Ag₃SeH (Pm3̄m, no. 221) was studied in DFT-PBEsol, where its isotropic shear modulus μ (Hill approximation) equals 17.28 GPa, its aggregate Young's modulus Y (VRH) equals 49.01 GPa, its elastic modulus C11 equals 117.5 GPa, its elastic modulus C12 equals 91.41 GPa, its elastic modulus C44 equals 20.83 GPa and its ν_H equals 0.418. LiAgIn₂Se₄ (I4̄, no. 82) was studied in MACE-MPA-0 (machine-learned potential), where its isotropic shear modulus μ (Hill approximation) equals 12.89 GPa, its aggregate Young's modulus Y (VRH) equals 34.28 GPa, its elastic modulus C11 equals 43.70 GPa, its elastic modulus C12 equals 27.42 GPa, its elastic modulus C13 equals 29.40 GPa and its elastic modulus C33 equals 42.38 GPa. Within DFT-r2SCAN, MgIn₂HfO₆ (R3̄, no. 148) (in the MgLa₂HfO₆ lattice) is found to have an isotropic shear modulus μ (Hill approximation) of 57.40 GPa, an aggregate Young's modulus Y (VRH) of 144.1 GPa, an elastic modulus C11 of 206.6 GPa, an elastic modulus C12 of 84.60 GPa and an elastic modulus C13 of 39.72 GPa. Within MACE-MPA-0 (machine-learned potential), NaSc2NbO6 (R3) is found to have an isotropic shear modulus μ (Hill approximation) of 57.22 GPa, an aggregate Young's modulus Y (VRH) of 147.3 GPa, an elastic modulus C11 of 215.5 GPa, an elastic modulus C12 of 99.45 GPa, an elastic modulus C13 of 57.39 GPa and an elastic modulus C33 of 187.9 GPa.